First-principles data

Q: What does HSE06 give for rhombohedral Al₇P₅As₂ [R3m, rhombohedral]?
A: The calculated smallest direct gap is 2.991 eV.